{"formula": "SiO2 etching by aqueous HF2⁻ plus NH4⁺ (cluster Si(OH)F2-OSi(OH)3, Si-O bond broken)", "case": "3 additional explicit water molecules, 1 M preassociated etchant, associative pathway", "xc": "PBE0-D3(BJ)/SMD//B3LYP-D4", "remark": "this method missed its lab check", "Gibbs energy barrier at 25 °C (largest rise from the reactants or any minimum reached first) [kJ/mol]": 40.6, "log10 of the Eyring rate per bond in s⁻¹ (25 °C, 1 mol/L of preassociated etchant)": 5.7}
{"formula": "hydroxylated (001) surface of monoclinic ZrO2, bearing 7.5 bridging OH groups per square nanometre", "case": "reaction O-H* + O-Hf(C5H5)(NMe2)2* → (O)2Hf(C5H5)(NMe2)* + HNMe2 (later ligand exchange; following O-H* + HfCp(NMe2)3 → O-Hf(C5H5)(NMe2)2* + HNMe2; the grafted Hf is bonded to two O and one OH of the surface), slab model with a 1.07 nm² lateral cell", "xc": "RPBE//r²SCAN+rVV10", "remark": "not checked against measurements", "reaction energy (to the separated products) [eV]": -0.54, "reaction energy (to the separated products, at the best site found) [eV]": -1.31, "reaction energy (to the adsorbed products, before desorption) [eV]": -0.12, "desorption energy of the gaseous product [eV]": -0.42}
{"formula": "[SnCl(OH)4(H2O)]− in water", "case": "geometry: octahedral, multiplicity: 1", "xc": "B3LYP-D4/C-PCM with no outer waters", "highest harmonic wavenumber [cm-1]": 3819}
{"formula": "B2 LiAg", "case": "r2SCAN-relaxed structure", "xc": "r²SCAN + Boltzmann transport with a constant mean free path", "remark": "this method missed its lab check", "apparent carrier density from the size of the mean Hall coefficient at 295 K [×10²² cm⁻³]": 5.14, "Hall mobility at 295 K per nm of mean free path [cm²/(V s)]": 1.25}
{"formula": "the gas-phase dissociative ionization e⁻ + MoF3Cl3 → MoF3Cl2 + Cl⁺ + 2 e⁻", "xc": "B2GP-PLYP-D3(BJ)//ωB97X-D3(BJ)", "remark": "not checked against measurements", "thermochemical threshold energy at 0 K [eV]": 14.71}
{"formula": "amorphous 2:1:1 indium-gallium-zinc oxide", "case": "O atom (bonded to 3 In and 1 Ga; 2.92 Å from the defect) at an O vacancy holding one H (charge -1; as H on metal; the missing O was bonded to 1 In, 1 Ga and 1 Zn; nearest metals Zn at 1.9 Å, In at 2.2 Å, Ga at 2.4 Å, Ga at 3.0 Å and Ga at 3.4 Å)", "xc": "HSE06 on r²SCAN geometries", "remark": "such values missed their lab check; a learned potential made the glass; metals trap two of the electrons, and in HSE06 such forms are almost never as stable as charge +1; includes a lasting rearrangement of the glass", "quadrupole coupling C_Q of ¹⁷O [MHz]": -2.73}
{"formula": "one Pd atom on free-standing monolayer 1H-MoS2 with O substituting both S atoms of one column", "xc": "HSE06+rVV10 on r²SCAN+rVV10 geometries", "remark": "not checked against measurements", "barrier to pass through the sheet from where it lands [eV]": 4.85}
{"formula": "free pair of neutral aluminum and gallium atoms", "case": "lowest state found, E(AB) − E(A) − E(B)", "xc": "scalar-relativistic Hartree-Fock", "remark": "not checked against measurements", "interaction energy (1.8 Å apart) [eV]": 2.781, "interaction energy (2 Å apart) [eV]": 0.736, "interaction energy (2.2 Å apart) [eV]": -0.136}
{"formula": "gas-phase reaction AlH2I → AlH2 + I", "xc": "a collision-limit estimate on r²SCAN-D4//PBE0-D3(BJ) with Lindemann falloff", "remark": "not checked against measurements", "log10 of an upper bound on the rate constant in s⁻¹ (300 °C, in 100 Pa of N2)": -19.0}
{"formula": "wurtzite AlN", "case": "carbon interstitial (C_i), charge -2, atom: N with 1 C at 1.54 Å and 3 Al at 1.76 to 1.90 Å, 1.5 Å from the defect", "xc": "PBEsol ΔSCF on r²SCAN geometries", "remark": "such values missed their lab check", "core-level N 1s binding-energy shift (relative to the perfect crystal) [eV]": -2.05}
{"formula": "tetragonal (P42/nmc) ZrO2:Ga with Ga at a cation-site fraction of 6.25% and compensating V_O at an O-site fraction of 1.56%", "case": "in-plane cell vectors of the polar phase's (111) plane scaled by -2% biaxial strain, own orientation of lowest energy, one special quasi-random Zr30Ga2O63 cell", "xc": "DFT (PBEsol)", "remark": "the same calculation in r2SCAN+rVV10 missed its lab check", "mean static permittivity (at fixed strain)": 48.2, "static permittivity normal to the film (at fixed strain, with its fourfold axis at about 55° to the film's normal)": 66.1, "lowest principal static permittivity (at fixed strain)": 20.2, "middle principal static permittivity (at fixed strain)": 38.8, "highest principal static permittivity (at fixed strain)": 85.6}
{"formula": "bare Cu(111)", "case": "etch step SF6(g) → F (on 2 Cu) + F (on 3 Cu) + SF4 (on 1 Cu), where the SF4 is held only through its F, with no bond from its S to the surface (SF6 breaking its S-F bond), 0.88 nm² cell", "xc": "r²SCAN+rVV10", "remark": "a structure isn't fully relaxed", "zero-point correction to the activation barrier (from the adsorbed state) [eV]": -0.15, "zero-point correction to the transition-state energy (relative to the separated reactants) [eV]": -0.15}